Simulation summary

hexagonal GaN, Ir_Ga center, charge 0, spin 1, about Cs symmetry, nucleus: Ga with 4 N at 1.94 to 1.97 Å, 3.26 Å from the atom with the most spin by PBEsol on HSE06 geometries (remark: the isotropic part lacks core polarization) → isotropic ⁶⁹Ga hyperfine coupling a 22.4 MHz, axial ⁶⁹Ga hyperfine coupling b (A∥ = a + 2b) 1.16 MHz